Computed values

compound  case  theory  remark  quadrupole coupling C_Q of ¹⁷O [MHz]
low-density amorphous InGaZnO4 (5.24 g/cm³)  O atom (bonded to 2 In and 1 Ga; 3.12 Å from the defect) at interstitial H (charge -1; as H on metal; nearest metals Zn at 1.6 Å, Zn at 1.7 Å, Ga at 3.0 Å, In at 3.1 Å and Zn at 3.1 Å)  LAK on r2SCAN geometries  such values missed their lab check; a learned potential made the glass; usually not the lowest form at this charge; includes a lasting rearrangement of the glass; the sign means little, as η is near 1  4.07